Computed values

[r2SCAN meta-GGA] cobalt titanium iodide CoTi4I3 in Amm2, #38: lowest plasma frequency ω_p along any direction = 0.03 eV, maximum plasma frequency over all directions = 1.49 eV, ω_p (E ∥ a) = 1.49 eV, plasma frequency along the b axis = 1.27 eV, plasma frequency ω_p along c = 0.03 eV, RMS Fermi velocity v_F,rms = 1.92 10⁵ m/s
[linear response in r2SCAN] niobium beryllium carbide NbBe2C2 in P-3m1, #164, spin-orbit: if heavy: EPC constant λ (r2SCAN, SOC-corrected where applicable) = 0.63
[r2SCAN meta-GGA] W-Al compound W5Al3 in P4/mmm, #123: modulus of rigidity (G) = 83 GPa, modulus of elasticity = 220 GPa
[r2SCAN+rVV10] Rb7Na3Er4IO3F21 in R3, #146: modulus of rigidity (G) = 23 GPa, modulus of elasticity = 59 GPa
[DFT-LDA] Mg2LiSbP in Cmcm, #63, (110) slab: γ_surf = 0.54 J/m2
[r2SCAN meta-GGA] yttrium tantalum iridium antimonide YTaIr2Sb2 in Pmn2_1, #31, (001) slab (remark: may be polar): γ_surf = 1.73 J/m2
[AMSET (r2SCAN's bands fitted to HSE06's, with spin-orbit coupling)] NaCl-type BaSe, temperature: 300, bands: hse06, carriers: holes, doping: 19: AMSET-predicted Seebeck coefficient α at n_h = 10¹⁹ cm⁻³ and T = 300 K = 311 μV K⁻¹, AMSET power factor S²σ at optimal hole doping at 300 K = 11.1 μW/(cm K²), AMSET best-axis power factor S²σ at optimal hole doping at 300 K = 11.1 μW/(cm K²), AMSET p-type PF_best/PF_worst at 300 K and the optimal doping for the best axis = 1.0, peak p-type ZT at 300 K with an assumed lattice thermal conductivity = 0.26
[r2SCAN+rVV10] ZnCd3Ge2Te4Se2 in R3m, #160: volume per atom = 29.0 Å³ per atom